Na2Li3(N3)5 (space group No. 12) was studied in PBEsol, on the structure from r²SCAN, where its electronic part of the relative permittivity from the PBEsol functional equals 2.68.
Within PBEsol, on the structure from HSE06, KAgPdO2 (space group No. 63) is found to have an electronic part of the relative permittivity from the PBEsol functional of 6.14.
CoV2O6 (space group P-1) was studied in PBEsol, on the structure from r²SCAN+U, where its electronic part of the relative permittivity from the PBEsol functional equals 7.61.
Within PBEsol, on the structure from r²SCAN+U, KFe3O5 (space group No. 155) is found to have an electronic part of the relative permittivity from the PBEsol functional of 14.09.